First-principles data

When rhenium at the magnesium position (Re_Mg) in MgZn₇Se₈ in F4̄3m (an ordered alloy) is calculated with r2SCAN (remark: this charge state isn't settled), the net atomic charge of Re from Bader analysis, defect charge state 0 is 0.73 e.
When Re on Sb's site in BiSbTe3 in P2/m (an ordered alloy) is calculated with r2SCAN+rVV10, the net atomic charge of Re from Bader analysis, defect charge state +1 is 0.56 e and the net atomic charge of Re from Bader analysis, defect charge state 0 is 0.44 e.